r²SCAN+rVV10 gives InTiTe2 (space group R3m) a principal EFG component Vzz at the In site of -1.43 ×10²¹ V/m², a ηQ(In) of 0.00, an absolute value of the nuclear quadrupole coupling constant of indium of 26.7 MHz, a max. NQR freq. (In) of 4.44 MHz, a principal EFG component Vzz at the Ti site of -1.92 ×10²¹ V/m² and a ηQ(Ti) of 0.00.